{"formula": "amorphous In-Ga-Zn-O (In:Ga:Zn = 2:3:1)", "case": "Ga atom (bonded to 4 O; to 5 O without the defect; 2.49 Å from the defect) at an O vacancy holding two H (charge 0; as two H on metals; the missing O was bonded to 2 In and 2 Ga; nearest metals Ga at 2.2 Å, In at 2.3 Å, In at 2.4 Å, Ga at 2.5 Å and In at 3.4 Å)", "xc": "HSE06 on r2SCAN geometries", "remark": "such values missed their lab check; a learned potential made the glass; the sign means little, as η is near 1", "NQCC C_Q for Ga-71 [MHz]": -14.9}
{"formula": "3C-SiC", "sg": "F-43m", "case": "carbon-site boron, total spin moment of 1 μB in the 0 charge state and 0 μB in the -1 charge state", "xc": "DD-r2SCAN", "ΔQ in the one-dimensional configuration coordinate diagram (0/-1) [amu^½ Å]": 0.77, "largest shift in atomic position between the relaxed 0 and -1 charge states [angstrom]": 0.08}
{"formula": "non-crystalline In-Ga oxide of metal composition In:Ga = 3:1", "case": "O atom (neighbours In at 2.03 Å (which has 4 O), In at 2.11 Å (5 O), In at 2.13 Å (6 O); 3.08 Å from the defect) at an O vacancy (charge +2; the missing O was bonded to 2 In and 1 Ga; nearest metals Ga at 2.0 Å, In at 2.5 Å, In at 3.0 Å, In at 3.2 Å and Ga at 3.4 Å)", "xc": "LAK on r2SCAN geometries", "remark": "such values missed their lab check; a learned potential made the glass; includes a lasting rearrangement of the glass; the sign means little, as η is near 1", "¹⁷O quadrupole coupling C_Q (eQV_zz/h) [MHz]": -3.11, "EFG tensor asymmetry": 0.99}
{"formula": "Nb(110) with 0.8 F/nm² on the terrace", "case": "etch step *NbF4 + *F → NbF5(g) (the Nb is an adatom, and takes F from the terrace), 1.23 nm² supercell", "xc": "transition-state theory on RPBE//r2SCAN+rVV10", "remark": "not checked against measurements; a higher saddle may lie on the way; the products lie above the transition state", "log10[k(25 °C)/s⁻¹] for crossing the barrier": -2.2, "log10[k(250 °C)/s⁻¹] for crossing the barrier": 4.1, "log10[k(600 °C)/s⁻¹] for crossing the barrier": 7.5}